formula & space group & case & functional & remark & result \\
\hline
YHfP2 (11-20) surface & R-3m & thickness t = 3.8 Å & r2SCAN meta-GGA & doubtful & density of states within about 0.2 eV of the Fermi energy 0.484 states/eV per atom \\
Pd3PtCd2 & P4/mmm & - & r2SCAN meta-GGA & - & density of states within about 0.4 eV of the Fermi energy 0.700 states/eV per atom; shear modulus (VRH average) 49.00 GPa; VRH Young's modulus 132.9 GPa; elastic modulus C11 204.9 GPa; elastic modulus C12 105.4 GPa; elastic modulus C13 144.8 GPa \\